DFT results

H/Si(110) at a coverage of one H on every top-layer Si atom, etch step (*Si)(*SiH)2SiH + HF(g) + NH3(g) → (*Si)(*SiH)2SiF + H2(g) + NH3(g) (HF replacing H, with NH3 as the proton's relay), in-plane cell area of 1.25 nm² | transition-state theory on r2SCAN+rVV10 (remark: this method missed its lab check on barriers) | log10 of the rate constant of crossing the barrier in s⁻¹ (from the adsorbed state, 25 °C): -2.1 | log10 of the rate constant of crossing the barrier in s⁻¹ (from the adsorbed state, 250 °C): 3.4 | log10 of the rate constant of crossing the barrier in s⁻¹ (from the adsorbed state, 600 °C): 6.3
amorphous SiO2 with 1.4 × 10¹⁴ free OH groups/cm², etch step (*O)3Si(OH) + HF(g) + H2O(g) → (*O)3SiF + H2O(g) + H2O(g) (HF replacing OH, with H2O as the proton's relay), Si site, reactant r(Si-O) = 1.62, 1.64, 1.64, 1.66 Å, rupture of the 1.62 Å bond, A_cell = 1.45 nm² | transition-state theory on HSE06-D3(BJ)//r2SCAN+rVV10 (remark: r2SCAN+rVV10 missed its lab check on barriers; a lower adsorbed state, with the proton already passed, may exist; one patch of a glass that a learned potential made; one site of one small amorphous model; other bonds change too; the products lie above the transition state; the surface is metastable, as it has a lower form) | log10 of the rate constant of crossing the barrier in s⁻¹ (from the adsorbed state, 25 °C): 1.0 | log10 of the rate constant of crossing the barrier in s⁻¹ (from the adsorbed state, 250 °C): 5.6 | log10 of the rate constant of crossing the barrier in s⁻¹ (from the adsorbed state, 600 °C): 8.0